Simulation summary

r2SCAN predicts that Cs₃KSn (space group I4̄3m) has an E_f of -0.14 eV atom⁻¹. r2SCAN+rVV10 gives Nb₂SiTe₄ (space group P2₁/c) (temperature: 300) a largest principal value of the lattice thermal conductivity tensor at 300 K from r²SCAN with van der Waals interactions of 18.5 W m-1 K-1, a κL (avg., isotopically pure, 300 K, r2SCAN-BTE) of 12.80 W m-1 K-1, a 4-phonon to total scattering rate ratio for heat-carrying modes (phonon BTE, r2SCAN, 300 K) of 3.0 %, a phonon MFP at 50% of cumulative κL at 300 K from the Boltzmann transport equation with r2SCAN of 116.5 nm, a κL along a at 300 K (BTE, r2SCAN) of 18.51 W m-1 K-1 and a κ_lat,b (300 K, BTE, r2SCAN) of 17.38 W m-1 K-1. r2SCAN+rVV10 gives a Sr₂NbO₄(001) slab (space group I4/mmm) a surface energy of 1.01 J m-2. r2SCAN predicts that an Al₂Sn₃F₁₂(112̄0) slab (space group R3c) (remark: perhaps lowered by a distortion) has a surface energy of 0.16 J m-2.